First-principles data

According to HSE06 hybrid DFT, a Si dangling bond (backed by three Si, a centre of the Pb family) near the interface of model 4 of the SiO2/Si(001) interface (depth in Si = 1.3 Å, relative to interface 1) (remark: one site in one model) has a total spin magnetization in charge state 0 of 1 Bohr magnetons, a length of the shortest bond formed by the Si atom, with Si, in the 0 charge state of 2.327 Å, a q_IAO(Si), charge state 0 of -0.12 e and a Hirshfeld spin moment of the Si atom carrying the most spin, charge state 0 of 0.60 Bohr magnetons. At the HSE06 hybrid DFT level, O vacancy in the vicinity of the a-InGaZnO4/a-SiO2 interface (z = 3.2 Å into a-SiO2 (z = 0 at interface 1), bonding neighbors: 2 Si) (remark: one site in one model) shows a total spin magnetization in charge state 0 of 0.00 Bohr magnetons and a shortest distance between Si atoms on opposite sides of the vacancy, charge state 0 of 2.39 Å.